At the r²SCAN level, Zr2NbCo4Ge4 [Imm2] shows an enthalpy of formation of -0.50 eV atom⁻¹.
According to LDA, a sheet of HfZrSSe3 [Cm] (1 layer) (remark: doubtful: it includes the strain energy of another functional's geometry) has an enthalpy of formation of -1.37 eV atom⁻¹.
According to BEEF-vdW, tetragonal Mg5Ga4Al4 [No. 87] (remark: doubtful: it includes the strain energy of another functional's geometry) has an enthalpy of formation of -0.06 eV atom⁻¹.
According to PET-OMAD-S (machine-learned potential), orthorhombic Hf3TiIn [No. 63] has an enthalpy of formation of -0.09 eV atom⁻¹.
According to r²SCAN+D3(BJ), a 2D form of monoclinic SiSTe [No. 14] (1L) has an enthalpy of formation of -0.36 eV atom⁻¹.
According to r²SCAN-L, tetragonal Sc3BiTe2 [No. 139] (remark: doubtful: it includes the strain energy of another functional's geometry) has an enthalpy of formation of -1.05 eV atom⁻¹.
According to HSE06, triclinic AgCu3In [No. 2] (remark: doubtful: it includes the strain energy of another functional's geometry) has an enthalpy of formation of 0.01 eV atom⁻¹.
According to PET-OMAD-S+D3(BJ) (machine-learned potential), monoclinic CaCdI4 [No. 12] has an enthalpy of formation of -1.42 eV atom⁻¹.
According to TM, PdTeI2 [P21/m] (remark: doubtful: it includes the strain energy of another functional's geometry) has an enthalpy of formation of -0.41 eV atom⁻¹.
At the HSE06 level, rhombohedral Sr3Zn3Si2Ge [No. 155] shows an enthalpy of formation of -0.46 eV atom⁻¹.
According to PET-OMAD-S (machine-learned potential), monoclinic CaIrB [No. 12] (remark: doubtful) has an enthalpy of formation of -0.50 eV atom⁻¹.
According to r²SCAN-L, hexagonal Ti2CSb [No. 194] (remark: doubtful: it includes the strain energy of another functional's geometry) has an enthalpy of formation of -0.75 eV atom⁻¹.
At the r²SCAN level, ZrAg2 [I4/mmm] shows an enthalpy of formation of -0.04 eV atom⁻¹.
According to BEEF-vdW, tetragonal Rh4PtAl5 [No. 123] (remark: doubtful: it includes the strain energy of another functional's geometry) has an enthalpy of formation of -1.03 eV atom⁻¹.
At the rev-vdW-DF2 level, YPd5Al2 [I4/mmm] (remark: doubtful: it includes the strain energy of another functional's geometry) shows an enthalpy of formation of -0.92 eV atom⁻¹.
According to LDA, Zr2TiN [P63/mmc] (remark: doubtful: it includes the strain energy of another functional's geometry) has an enthalpy of formation of -1.03 eV atom⁻¹.
At the PET-MAD-S 1.6 (machine-learned potential) level, orthorhombic Ti12Sn3Pb [No. 44] shows an enthalpy of formation of -0.28 eV atom⁻¹.
According to optPBE-vdW, CuIn3 [P21/m] (remark: doubtful: it includes the strain energy of another functional's geometry) has an enthalpy of formation of 0.07 eV atom⁻¹.
At the HSE06 level, orthorhombic IrAgPtNiAl4 [No. 38] (remark: doubtful: it includes the strain energy of another functional's geometry) shows an enthalpy of formation of -0.71 eV atom⁻¹.
At the r²SCAN level, Mg4Au2Sn [R-3m] shows an enthalpy of formation of -0.39 eV atom⁻¹.
According to SevenNet-l3i5+D3(BJ) (machine-learned potential), alpha-cristobalite BeF2 [P41212] has an enthalpy of formation of -3.27 eV atom⁻¹. In experiments on BeF2 (phase not stated), the formation enthalpy is -1027 kJ/mol (298 K).
According to rev-vdW-DF2, orthorhombic Ni10Si2SeS3 [No. 38] has an enthalpy of formation of -0.47 eV atom⁻¹.
According to HSE06, orthorhombic BaMg5Ga2 [No. 71] (remark: doubtful: it includes the strain energy of another functional's geometry) has an enthalpy of formation of -0.25 eV atom⁻¹.
According to PET-OMat-S (machine-learned potential), tetragonal WMnNi2 [No. 139] has an enthalpy of formation of -0.05 eV atom⁻¹.
At the r²SCAN level, B2 CaPd shows an enthalpy of formation of -0.67 eV atom⁻¹.
At the HSE06 level, trigonal AlSiO3 [No. 162] shows an enthalpy of formation of -2.81 eV atom⁻¹.
At the LDA level, Rb2HgGeSe4 [I-42m] (remark: doubtful: it includes the strain energy of another functional's geometry) shows an enthalpy of formation of -0.69 eV atom⁻¹.
According to MS0, monoclinic Ti3Nb3Ta2C6 [No. 6] (remark: doubtful: it includes the strain energy of another functional's geometry) has an enthalpy of formation of -0.63 eV atom⁻¹.
According to vdW-DF-cx, orthorhombic CaPtAl4 [No. 63] (remark: doubtful: it includes the strain energy of another functional's geometry) has an enthalpy of formation of -0.63 eV atom⁻¹.
At the r²SCAN level, Ga6NSb2PAs2 [Pm] shows an enthalpy of formation of -0.19 eV atom⁻¹.
According to PBEsol, monoclinic MgCd2STeSe [No. 15] has an enthalpy of formation of -0.62 eV atom⁻¹.
According to PET-OMAD-S (machine-learned potential), LiScIrSb [F-43m] has an enthalpy of formation of -0.78 eV atom⁻¹.